Calculated properties

We ran HSE06 on a beryllium atom occupying a silicon lattice site complexed with a vanadium atom occupying a silicon lattice site in 4H-silicon carbide (4H polytype, charge 0, spin 1/2, on the hexagonal site of Si and the quasi-cubic site of Si, about C1 symmetry, nucleus: Si with 4 C at 1.86 to 1.90 Å, 1.86 Å from the atom with the most spin, the 3rd highest in isotropic coupling's size of 3 such) and found that its spin density integrated over the atom's Voronoi cell is 0.003 electrons, its l = 0 projected spin population in the atom's PAW sphere is -0.003 electrons, its spin-up minus spin-down p occupation in the atom's PAW sphere is -0.007 electrons and its d-orbital spin population in the atom's PAW sphere is 0.008 electrons.
When gaseous TaO(OH)(OtBu)2 (name: bis(tert-butoxo)(hydroxo)oxotantalum) is calculated with r2SCAN-D4//ωB97X-D3(BJ) (remark: not checked against measurements; the ion is at best metastable), the electron affinity (adiabatic, anion in loosely held pieces) is 0.21 eV and the VDE of the anion (dissociated into weakly bound fragments) is 3.48 eV.
When a vacancy of Ti in anatase TiO2 in I41/amd (net spin 2 μB at charge 0 and 1 μB at charge -1, in a metastable form at charge 0) is calculated with r2SCAN + one-dimensional multiphonon theory with HSE06 coupling (remark: one charge is never the lowest (negative U); one vibration describes it poorly; from an extrapolated curve; other routes probably dominate; such values missed their lab check badly, and real capture can be far faster), the direct multiphonon electron capture cross-section at 300 K, charge state 0 is 4.2e-20 cm².
When an O atom (bonded to 1 In, 1 Ga and 1 Zn; 1.85 Å from the defect) at interstitial H (charge +1; as a hydroxyl; nearest metals Ga at 2.6 Å, In at 2.7 Å, In at 2.8 Å, In at 2.9 Å and Zn at 3.3 Å) in amorphous In-Ga-Zn-O (In:Ga:Zn = 5:1:6) is calculated with HSE06 on r2SCAN geometries (remark: such values missed their lab check; a learned potential made the glass), the ¹⁷O quadrupolar coupling constant C_Q is 3.46 MHz.